We ran r²SCAN on BaPdAs2 [Cmcm] and found that its density of electronic states at εF is 0.30 per eV per atom. We ran r²SCAN on hexagonal Al3Sc5Y [P63/mcm] and found that its density of electronic states at εF is 0.96 per eV per atom.